- Al3Ti [I4/mmm], free-standing 0.69 nm thick (112) film, D022 structure, 3 atomic layers, 300 K, current along [11-1]: RPBE on rescaled r2SCAN geometries (remark: not checked against measurements; functionals differ widely on its moments) ballistic conductance per width 4.27 G₀/nm, ballistic conductance per cross-sectional area 0.476 ×10¹⁵ S/m², ratio to the bulk's ballistic conductance per area 0.947, ratio to the bulk's conductivity (at the same constant relaxation time) 0.569, share of the ballistic conductance in the majority spin channel 55 %
- rutile phase of TiO2, (100) film at -1% biaxial strain, space group Pnnm, the ideal rutile cell's axes: DFT-PBEsol (remark: not checked against measurements; its symmetry isn't settled) lattice constant a 4.649 Å, lattice constant b 4.547 Å, lattice constant c 2.910 Å, volume per formula unit 30.76 Å³
- amorphous Al2O3 surface with an OH density of 7.2 nm⁻², reaction imidazole → N2C3H3* + H* (by N-H scission), 1.11 nm² cell, gas at 10 Pa: transition-state theory on HSE06-D3(BJ)//r2SCAN+rVV10 (remark: r2SCAN+rVV10 missed its lab check on sticking probabilities; one patch of a glass that a learned potential made; the slab has a lower form; with estimated vibrations) log10 of the rate constant of the reaction from the adsorbed state in s⁻¹ (250 °C) -4.3
- aqueous ligand substitution [HfCl5(H2O)]⁻ + Cl⁻ → [HfCl6]²⁻ + H2O: DLPNO-CCSD(T)/CBS//B3LYP-D4 plus ωB97M-V/SMD solvation with no outer waters (remark: the same calculation in ωB97M-V/SMD missed its lab check; the method's mean absolute error on like measurements is 9.5 log units) log10 of the binding constant at 25 °C 5.2
- hydroxylated m-HfO2(-111) (2.3 terminal OH and 2.3 μ-OH per nm²), gain peak (mostly the umbrella of CH3 bonded to Si) in the infrared difference spectrum (after less before, reacting groups only, field normal to the surface, 20 cm-1 line width) of the step O-H* + SiMe2(NMe2)2 → O-SiMe2(NMe2)* + HNMe2, 1.3 nm² cell: r2SCAN+rVV10 (remark: such values missed their lab check in r2SCAN+rVV10; the product may have lower forms) harmonic wavenumber 1268 cm-1
- Ti–N bond scission by H3PO4(aq) in the Ti(OH)3-NH2 cluster model of an oxidized Ti nitride surface, 3 further explicit waters, etchant at 1 mol/L, a path on which the metal first binds the new group: LC-ωPBE-D3(BJ)/SMD//B3LYP-D4 (remark: this method missed its lab check; includes the metal's uptake of water; the metal may hold too few waters) Gibbs energy of the reactant complex relative to the separated reactants (25 °C) -21.8 kJ/mol, Gibbs energy of the first transition state relative to the separated reactants (Ti-O forms, 25 °C) -15.2 kJ/mol, Gibbs energy of the first intermediate relative to the separated reactants (with the bond whole and a new group other than water on the metal, 25 °C) -52.7 kJ/mol, Gibbs energy of the second transition state relative to the separated reactants (Ti-O forms, 25 °C) -17.0 kJ/mol, Gibbs energy of the second intermediate relative to the separated reactants (with the bond whole and a new group other than water on the metal, 25 °C) -46.3 kJ/mol, Gibbs energy of the third transition state relative to the separated reactants (Ti-N breaks and H transfer, 25 °C) -7.4 kJ/mol
- H–Ge(100)(2×1) with one Ge–H bond per dimer atom, surface Ge atom (bonded to 3 Ge, and to Mo of the adsorbate; level with the adsorbate-free surface's top heavy atom) beside the adsorbed product of the step Ge-H* + MoO2Cl2 → Ge-MoO2Cl* + HCl, coverage 0.78 per nm²: PBEsol ΔSCF on r2SCAN+rVV10 geometries (remark: its lab check passed, but had no case like this; a 3p hole stands in for the 3d one; the product may have lower forms) core-level Ge 3d5/2 binding energy (from the vacuum level of the adsorbate-free surface, calibrated to one measured line) 33.66 eV, core-level Ge 3d5/2 binding-energy shift (relative to the substrate's own line) -0.04 eV
- the reaction NH3* + Cl* → NH2* + HCl* on Si-terminated ZrSi2(021) (axes c < a < b): harmonic transition-state theory on r2SCAN+rVV10//rev-vdW-DF2 (remark: the same calculation in rev-vdW-DF2 missed its lab check on barriers) log10 of the forward rate constant in s⁻¹ (200 °C, per site at unit coverages) 0.4, log10 of the forward rate constant in s⁻¹ (300 °C, per site at unit coverages) 2.5, log10 of the forward rate constant in s⁻¹ (400 °C, per site at unit coverages) 4.0, log10 of the backward rate constant in s⁻¹ (300 °C, per site at unit coverages) 9.5
- wurtzite GaN, V_N–Fe_Ga complex, charge 0, spin 2, about Cs symmetry, nucleus: N with 3 Ga at 1.92 to 1.95 Å and 1 Fe at 1.99 Å, 1.99 Å from the atom with the most spin: DFT-HSE06 principal ¹⁴N hyperfine value (smallest in size) 2.18 MHz, principal ¹⁴N hyperfine value (middle in size) 2.31 MHz, principal ¹⁴N hyperfine value (largest in size) 3.60 MHz, core-polarization part of the isotropic ¹⁴N hyperfine coupling -0.75 MHz
- amorphous InGaZnO_x (In/Ga/Zn molar ratio 1/1/4), O atom (bonded to 1 Ga and 3 Zn; 3.18 Å from the defect) at an O vacancy (charge 0; the missing O was bonded to 1 In and 3 Zn; nearest metals Zn at 1.5 Å, Zn at 1.7 Å, Zn at 1.8 Å, In at 2.3 Å and Zn at 3.3 Å): DFT-r2SCAN (remark: such values missed their lab check; a learned potential made the glass) quadrupole coupling C_Q of ¹⁷O 2.53 MHz, field-gradient asymmetry η 0.72
- amorphous Ga2O3, Ga atom (neighbours O at 1.88, 1.90, 1.92 and 2.29 Å; nearest metal Ga at 2.63 Å; 2.8 Å from the defect) with the most spin in its sphere at an O vacancy holding one H (charge 0; as H on metal; the missing O was bonded to 3 Ga; nearest metals Ga at 1.7 Å, Ga at 1.9 Å, Ga at 2.1 Å, Ga at 2.8 Å and Ga at 3.1 Å): DFT-r2SCAN (remark: not checked against measurements; a learned potential made the glass; this method's Ga and In couplings were 30 to 70% too small in two measured radicals; the isotropic part lacks core polarization; this form is never the stable one in HSE06) isotropic ⁶⁹Ga hyperfine coupling 2453 MHz, principal ⁶⁹Ga hyperfine value (smallest in size) 2400 MHz, principal ⁶⁹Ga hyperfine value (middle in size) 2405 MHz, principal ⁶⁹Ga hyperfine value (largest in size) 2553 MHz
- HfO2/GaN(0001), Ga atom (bonded to 4 N at 1.94 to 1.95 Å; 6.1 Å into the GaN from the interface at the Ga face (0001) of GaN) in a stack: r2SCAN ΔSCF on HSE06 geometries (remark: atoms' shifts narrowly missed their lab check; one small model of the interface) core-level Ga 2p binding-energy shift (relative to the mean line inside the GaN) 0.00 eV